Simulation summary

2H-AlN, substitutional C on the N site paired with substitutional Ga on the Al site, charge +1, spin 1, about C1 symmetry, nucleus: N with 3 Al at 1.89 to 1.90 Å and 1 Ga at 1.94 Å, 3.11 Å from the atom with the most spin
functional: DD-PBE0 on HSE06 geometries
¹⁴N isotropic hyperfine coupling constant: 2.00 MHz
dipolar hyperfine coupling T of ¹⁴N (A∥ = A_iso + 2T): 2.20 MHz
quadrupolar coupling constant CQ for nitrogen-14: 1.42 MHz
N↑ − N↓ in the atom's Voronoi cell: 0.077 electrons